Simulation summary

PET-OMAD-S (machine-learned potential) gives MgO ([001] axis strained uniaxially by +0.8%) a strain energy per atom of 0.450 meV/atom and a uniaxial tensile stress (negative in compression) of 1.891 GPa.